Simulation summary

LiHf2N3 [C2/m]
functional: r²SCANh
calculated band gap: 1.55 eV

ZnUO4 [P21/c, No. 14]
functional: r²SCANh
calculated band gap: 3.05 eV